DFT results

tetragonal Zr<sub>3</sub>CN<sub>2</sub> [I4/mmm], neutral Zr-site vacancy (next to 1 C and 5 N), 30-site supercell
functional: DFT-PBEsol
density of states N(E) averaged over approximately E<sub>F</sub> ± 0.4 eV: 0.226 states/eV per atom

tetragonal Zr<sub>2</sub>Au [I4/mmm], (001)-oriented surface, slab thickness = 22.8 Å
functional: LDA (VWN)
remark: doubtful: it includes the strain energy of another functional's geometry
surface energy σ: 2.5 J m-2

trigonal Mg<sub>2</sub>PCl [P3m1], (11-20)-oriented surface, slab thickness = 7.9 Å
functional: HSE06@PBE
calculated band gap E<sub>g</sub>: 2.3 eV

monoclinic AlIn<sub>5</sub>Sb<sub>6</sub> [Pm]
functional: DFT (LDA)
volume per atom: 33 Å3/atom

orthorhombic sodium nitrite (NaNO<sub>2</sub>) [Imm2], (100)-oriented surface, slab thickness = 3.5 Å
functional: DFT-PBEsol
E<sub>vac</sub> − E<sub>CBM</sub>: 2.9 eV

wurtzite indium nitride [P6<sub>3</sub>mc], (11-20)-oriented surface, slab thickness = 5.3 Å
functional: DFT-HSE06
E<sub>vac</sub> − E<sub>VBM</sub>: 5.9 eV

orthorhombic gallium niobate (GaNbO<sub>4</sub>) [Pmc2<sub>1</sub>], neutral O-site vacancy (site 2 of 4), 24-site supercell
functional: PBE0@PBE
calculated energy gap between occupied and unoccupied states: 2.474 eV

rhombohedral GaYO<sub>3</sub> [R32]
functional: MACE-MPA-0 (machine-learned potential)
elastic stiffness c44: 53.50 GPa
ν<sub>H</sub>: 0.335
longitudinal sound velocity v<sub>l</sub> (polycrystalline): 6.553 km/s
speed of sound (shear waves, polycrystal): 3.266 km/s
Debye temperature (elastic): 470.4 K